DFT results

With DFT-HSE06, we obtain for the Ru_Ti defect in rutile titanium dioxide a shortest Ru–O bond length, q = +4 of 1.80 Å, an off-center distance of the Ru dopant, charge state +4 of 0.01 Å, a shortest Ru–O bond length, q = +3 of 1.86 Å, an off-center distance of the Ru dopant, charge state +3 of 0.00 Å, a shortest Ru–O bond length, q = +2 of 1.84 Å and an off-center distance of the Ru dopant, charge state +2 of 0.00 Å.

With rev-vdW-DF2, we obtain for SiFN(CH3)2(a) → N(CH3)2(a) + SiF(a) at the Si-terminated MoSi2(112) surface, tetragonal polymorph (remark: not checked against measurements; the surface itself rearranges) a ΔE_rxn (species adsorbed separately) of 0.16 eV.

Calculations on the I_Si defect in silicon (Si) (charge +1) with DFT-r2SCAN (remark: rough, as its electronic state depends on the k-points) yield an on-site spring constant k_min of iodine in the most compliant direction of 3.3 eV/Å², an intermediate principal value of the onsite force-constant tensor Φ_ii of the iodine atom of 3.3 eV/Å² and an on-site spring constant k_max of iodine in the direction of greatest stiffness of 4.1 eV/Å².

Calculations on HCl* → Cl* + H* on O-precovered Ir(111) (5.8 O/nm²) (1.03 nm² cell) with rev-vdW-DF2 yield a length of the breaking Cl-H bond in the transition state of 1.45 Å, a transition-state imaginary-mode wavenumber with immobile slab atoms, sign dropped of 371 1/cm, a Q_ads^TS (Bader, net) of 0.01 e and a ZPE correction to E_a,fwd of -0.10 eV.